Simulation summary

With DFT-HSE06, we obtain for C<sub>24</sub>H<sub>32</sub>FeN<sub>8</sub>O<sub>4</sub> (space group P-1) a computed least direct gap of 3.22 eV.
With DFT-HSE06, we obtain for PbPo (space group Fm-3m) a computed least direct gap of 0.65 eV and a computed band gap with spin-orbit coupling of 0.00 eV.
With DFT-HSE06, we obtain for C<sub>5</sub>H<sub>9</sub>N<sub>5</sub>S (space group P2<sub>1</sub>/c) a computed least direct gap of 4.46 eV and a computed band gap with spin-orbit coupling of 4.46 eV.
Calculations on TlBa<sub>2</sub>AcF<sub>8</sub> (space group I-4m2) with DFT-HSE06 yield a computed least direct gap of 6.45 eV, a computed band gap with spin-orbit coupling of 6.07 eV and a computed least direct gap with spin-orbit coupling of 6.18 eV.
With DFT-HSE06, we obtain for Ag<sub>3</sub>P<sub>2</sub>S<sub>8</sub> (space group P-3m1) a computed least direct gap of 1.27 eV.
Calculations on C<sub>14</sub>H<sub>10</sub>BrMnN<sub>2</sub>O<sub>3</sub>S (space group P-1) with DFT-HSE06 yield a computed least direct gap of 3.16 eV and a computed band gap with spin-orbit coupling of 3.13 eV.
Calculations on SrHgF6 (space group R-3m) with DFT-HSE06 yield a computed least direct gap of 2.35 eV and a computed band gap with spin-orbit coupling of 2.25 eV.
Calculations on TlCO3 (space group R-3) with DFT-r2SCAN yield a computed least direct gap of 2.89 eV and a computed band gap with spin-orbit coupling of 2.16 eV.
With DFT-HSE06, we obtain for C<sub>6</sub>H<sub>24</sub>I<sub>2</sub>N<sub>4</sub>O<sub>2</sub> (space group P2<sub>1</sub>/c) a computed least direct gap of 5.47 eV, a computed band gap with spin-orbit coupling of 5.30 eV and a computed least direct gap with spin-orbit coupling of 5.30 eV.
With DFT-HSE06, we obtain for Na<sub>2</sub>Ba<sub>4</sub>W<sub>2</sub>O<sub>11</sub> (space group Amm2) a computed least direct gap of 4.88 eV, a computed band gap with spin-orbit coupling of 4.81 eV and a computed least direct gap with spin-orbit coupling of 4.85 eV.
With DFT-HSE06, we obtain for C<sub>7</sub>H<sub>6</sub>N<sub>6</sub>O<sub>6</sub> (space group P-1) a computed least direct gap of 2.77 eV and a computed band gap with spin-orbit coupling of 2.71 eV.
With DFT-HSE06, we obtain for CsHgGeSe<sub>3</sub> (space group C2/m) a computed least direct gap of 2.37 eV, a computed band gap with spin-orbit coupling of 2.09 eV and a computed least direct gap with spin-orbit coupling of 2.33 eV.
With DFT-HSE06, we obtain for SrAuO<sub>2</sub> (space group C2/m) a computed least direct gap of 2.94 eV, a computed band gap with spin-orbit coupling of 2.82 eV and a computed least direct gap with spin-orbit coupling of 2.82 eV.
With DFT-HSE06, we obtain for Li<sub>9</sub>Mg<sub>3</sub>(PO<sub>4</sub>)<sub>4</sub>F<sub>3</sub> (space group P6<sub>3</sub>) a computed least direct gap of 7.69 eV and a computed band gap with spin-orbit coupling of 7.68 eV.
Calculations on AgCu3O2 (space group R-3m) with DFT-r2SCAN yield a computed least direct gap of 0.98 eV.
Calculations on AlPSe (space group P21/m) with DFT-HSE06 yield a computed least direct gap of 1.66 eV and a computed band gap with spin-orbit coupling of 1.59 eV.